{"compound": "hafnium silicide (Hf₅Si₄)", "space_group": "No. 92", "system": "Zr-for-Hf substitution (6-fold site), 1 in 20", "method": "PET-MAD-S 1.6 (machine-learned potential)", "substitutional energy [eV]": -0.10}
{"compound": "Mn₃Al₁₀ intermetallic", "space_group": "No. 194", "system": "Ga-for-Al substitution (13-fold site), 1 in 20", "method": "N12", "remark": "doubtful: it includes the strain energy of another functional's geometry", "substitutional energy [eV]": 0.17}
{"compound": "barium strontium platinum oxide (BaSrPtO₃)", "space_group": "No. 12", "system": "P-for-O substitution (site 2 of 3), 1 in 18", "method": "hybrid DFT (HSE06)", "remark": "doubtful: the cell isn't fully relaxed", "substitutional energy [eV]": 4.66}
{"compound": "Ag₂TeSe₄", "space_group": "No. 55", "system": "Sb-for-Se substitution (2-fold site), 1 in 16", "method": "mBEEF", "remark": "doubtful: it includes the strain energy of another functional's geometry", "substitutional energy [eV]": -0.49}
{"compound": "thallium tantalum sulfide (Tl₃TaS₄)", "space_group": "No. 217", "system": "Ti-for-Ta substitution, 1 in 4", "method": "BEEF-vdW", "substitutional energy [eV]": 1.03}
{"compound": "rhodium zinc tin silicide (Rh₄Zn₂SnSi)", "space_group": "No. 123", "system": "Bi-for-Sn substitution, 1 in 4", "method": "PET-MAD-S 1.6 (machine-learned potential)", "substitutional energy [eV]": 1.71}
{"compound": "Sn₃HfS₃Se₅", "space_group": "No. 156", "system": "As-for-S substitution (site 3 of 3), 1 in 9", "method": "r2SCAN+D3(BJ)", "remark": "doubtful: it includes the strain energy of another functional's geometry", "substitutional energy [eV]": 2.04}
{"compound": "L12 SnNi₃", "system": "Nb-for-Sn substitution, 1 in 8", "method": "MS-B86bl", "remark": "doubtful: it includes the strain energy of another functional's geometry", "substitutional energy [eV]": -0.47}
{"compound": "GeBrAt", "space_group": "P3m1", "system": "Se substituting for At, 1 in 9", "method": "hybrid DFT (HSE06)", "remark": "doubtful: it includes the strain energy of another functional's geometry", "substitutional energy [eV]": 1.41}
{"compound": "yttrium rhodium silicide (YRh₆Si₄)", "space_group": "No. 187", "system": "Fe-for-Rh substitution (4-fold site), 1 in 18", "method": "hybrid DFT (HSE06)", "substitutional energy [eV]": 2.93}
{"compound": "TiAg2Al9", "space_group": "P4/mmm", "system": "Zn substituting for Ag, 1 in 8", "method": "PET-OMAD-S (machine-learned potential)", "substitutional energy [eV]": -0.07}
{"compound": "BaSrAgSb", "space_group": "F-43m", "system": "Pb substituting for Sb, 1 in 8", "method": "TM", "remark": "doubtful", "substitutional energy [eV]": 1.07}
{"compound": "NiAs-type NbS", "space_group": "P63/mmc", "system": "Te substituting for S, 1 in 18", "method": "SCAN+rVV10", "remark": "doubtful: it includes the strain energy of another functional's geometry", "substitutional energy [eV]": 2.53}
{"compound": "4H-Ag", "space_group": "P63/mmc", "system": "Sn substituting for Ag (site 1 of 2), 1 in 36", "method": "MACE-MPA-0 (machine-learned potential)", "substitutional energy [eV]": -0.11}
{"compound": "hexagonal GaYO₃", "space_group": "No. 185", "system": "P-for-O substitution (site 3 of 4), 1 in 18", "method": "DFT-PBEsol", "substitutional energy [eV]": 7.18}
{"compound": "HfTi3Mo4C8", "space_group": "P-1", "system": "N substituting for C (site 2 of 3), 1 in 24", "method": "hybrid DFT (HSE06)", "remark": "doubtful: the cell isn't fully relaxed", "substitutional energy [eV]": -1.45}